r²SCAN+rVV10 run on Si(100)-(2×1), with one H on each dimer atom, reaction Si-H* + AlMe3 → Si-AlMe2* + CH4 (ligand exchange on a hydrogen-ended surface), 1.18 nm² cell finished: ZPE(TS) − ZPE(adsorbed state) = -0.01 eV, change in the transition-state energy on including ZPE, versus separated reactants = 0.03 eV, ZPE correction to the adsorption energy of the unreacted adsorbed state = 0.04 eV, zero-point energy correction to the reaction energy from the separated reactants to the separated products = 0.09 eV
r²SCAN+rVV10 run on low-cristobalite SiO2(101) with 4.9 single silanol groups per square nanometre, reaction O-SiMe2(NMe2)* + H2O + H2O → O-SiMe2(OH)* + HNMe2 + H2O (co-reactant's ligand exchange; following O-H* + SiMe2(NMe2)2 → O-SiMe2(NMe2)* + HNMe2; the grafted Si is bonded to one O of the surface), surface cell area 1.63 nm² finished: ZPE(TS) − ZPE(adsorbed state) = 0.02 eV, change in the transition-state energy on including ZPE, versus separated reactants = 0.24 eV, zero-point correction to the co-adsorption energy of both molecules before reaction = 0.22 eV, zero-point energy correction to the reaction energy from the separated reactants to the separated products = 0.15 eV